Simulation summary

## Ta$_{2}$O$_{5}$ (C2)
an optimally tuned hybrid (PBE-based) results
tuned short-range Fock exchange fraction α: 22.0 %
spread Ω of the Wannier function used in the optimal tuning: 1.14 Å²

## Mn3Ga2Al2 (C2/m)
DFT (r2SCAN) results
modulus of rigidity: 71 GPa
E-modulus: 172 GPa

## ordered AuBr$_{0.5}$Cl$_{1.5}$ (P$\bar{1}$)
r2SCAN+rVV10 results
total magnetic moment per atom: 0.00 μB per atom

## (001) Sr$_{2}$Cu$_{2}$O$_{5}$ surface (Pna2$_{1}$)
r2SCAN+U+rVV10 results
surface energy γ: 0.87 J/m2

## LaPd$_{5}$Sb (R$\bar{3}$)
r2SCAN+rVV10 results
total magnetic moment per atom: 0.00 μB per atom

## Cs2TeO4 (Pnma), (001) surface
DFT (r2SCAN) results
surface energy γ: 0.20 J/m2

## merwinite (Ca$_{3}$MgSi$_{2}$O$_{8}$)
DFT (r2SCAN) results
modulus of rigidity: 56 GPa
E-modulus: 143 GPa

## ordered In$_{0.5}$Al$_{0.5}$Sb (P$\bar{4}$m2)
r2SCAN+rVV10 results
density: 5.04 g/cm3
decomposition energy (negative if stable): 8 meV per atom
cohesive energy per atom: 3.21 eV/atom

## LiCl (P63mc)
DFT (r2SCAN) results
density: 1.72 g/cm3
decomposition energy (negative if stable): -2016 meV per atom
cohesive energy per atom: 3.51 eV/atom
experiment: LiCl (Fm-3m): cohesive energy 165.2 kcal/mol; LiCl (rock salt, Fm-3m): density 2.068 g/cm³ (295 K, X-ray density)

## SrCaGe (Pnma)
DFT (r2SCAN) results
total magnetic moment per atom: 0.00 μB per atom

## MgMo$_{2}$O$_{4}$ (Fd$\bar{3}$m)
r2SCAN+U results
total magnetic moment per atom: 0.00 μB per atom

## CaInO$_{2}$Cl (C2/m)
DFT (r2SCAN) results
modulus of rigidity: 22 GPa
E-modulus: 58 GPa

## CeCrB$_{4}$ (Pbam)
DFT (r2SCAN) results
total magnetic moment per atom: 0.00 μB per atom

## Sr$_{3}$Ir$_{4}$Pb$_{13}$ (Pm$\bar{3}$n)
DFT (r2SCAN) results
bulk modulus: 66 GPa

## Mg$_{6}$Ni$_{16}$As$_{7}$ (Fm$\bar{3}$m)
DFT (r2SCAN) results
volume: 12.9 Å^3/atom

## LiLa$_{2}$SbO$_{6}$ (P2$_{1}$/c)
hybrid DFT (HSE06) results
total magnetic moment per atom: 0.00 μB per atom